Simulation summary

Ti2SiGe3 (Pm) | SG4 | ΔH_mix relative to TiSi2 (Cmcm) and TiGe2 (Cmcm): 6.053 meV atom⁻¹